First-principles data

According to r²SCAN, rhombohedral BeB2N2 [R-3m] has a crystallographic density Dx of 3.19 g/cc and a cohesive energy of 5.77 eV atom⁻¹.
At the r²SCAN level, orthorhombic W2MgCeB8 [Amm2] shows a crystallographic density Dx of 8.18 g/cc, an E_compound − E_competing phases of 89 meV/atom and a cohesive energy of 6.30 eV atom⁻¹.
At the PBE level, monoclinic YTaO6Te [P2_1/m] shows a crystallographic density Dx of 5.30 g/cc, an E_compound − E_competing phases of 87 meV/atom and a cohesive energy of 6.14 eV atom⁻¹.
According to r²SCAN, Al2CuO4 spinel has a crystallographic density Dx of 4.57 g/cc, an E_compound − E_competing phases of 70 meV/atom, a cohesive energy of 5.72 eV atom⁻¹ and a total density of states (TDOS) at EF of 0.07 per eV per atom. As measured, Al2CuO4 (Fd-3m) has a density of 4.6 g/cm³ (spinel, X-ray density).
According to r2SCAN+U, monoclinic MnBiO3 [C2/c] has a crystallographic density Dx of 8.30 g/cc. As measured, MnBiO3 (perovskite) has a density of 8.43 g/cm³ (from unit-cell volume).
At the PBE level, orthorhombic LiCrC2N4 [Pnnm] shows a crystallographic density Dx of 2.79 g/cc, an E_compound − E_competing phases of 60 meV/atom and a cohesive energy of 5.60 eV atom⁻¹.
According to optB86b-vdW, tetragonal PbBaSb2 [P4/mmm] has a crystallographic density Dx of 7.75 g/cc and a total density of states (TDOS) at EF of 0.611 per eV per atom.
According to r²SCAN, tetragonal AlZn2CuTe4 [I-42m] has a crystallographic density Dx of 5.43 g/cc and a cohesive energy of 2.94 eV atom⁻¹.